a 6-layer stack of BN in Ab Bc Ab Bc Ca Bc stacking, sites lettered from the bottom, anions in capitals
functional: rev-vdW-DF2 with spin-orbit coupling
remark: not checked against measurements
projected weight of the lowest-energy conduction band state on layer 5 from the bottom: 50 %
projected weight of the lowest-energy conduction band state on layer 6 from the bottom: 8 %

6-layer WS2 in AbA CaC BcB CaC AbA BcB stacking, sites lettered from the bottom, anions in capitals
functional: rev-vdW-DF2 with spin-orbit coupling
remark: not checked against measurements
projected weight of the lowest-energy conduction band state on layer 5 from the bottom: 7 %
projected weight of the lowest-energy conduction band state on layer 6 from the bottom: 1 %

6-layer WSe2 in AbA CaC BcB CaC AbA BcB stacking, sites lettered from the bottom, anions in capitals
functional: r2SCAN+rVV10
remark: not checked against measurements
projected weight of the lowest-energy conduction band state on layer 5 from the bottom: 9 %
projected weight of the lowest-energy conduction band state on layer 6 from the bottom: 2 %